DFT results

Task: estimate the r²SCAN result for Sc2Mg2Ag3Zn [#115].
Answer: absorptive part ε2 of the interband dielectric function averaged from 800 to 2500 nm 32

Task: estimate the r²SCAN result for ScNb2C3 [#62].
Answer: lightness in the CIE L*a*b* color space 70, CIELAB red-green coordinate a* -1, yellowness (b*) -2 and chroma in the CIE L*a*b* colour space 2

Task: estimate the r²SCAN result for Ca5Ni2As [#140].
Answer: real relative permittivity (n² − k²) at 633 nm 3.2 and ε″(633 nm) 11

Q: What does r²SCAN give for NbNiB2 [#62]?
A: The real relative permittivity (n² − k²) at 633 nm is 1.8 and the ε″(633 nm) is 23.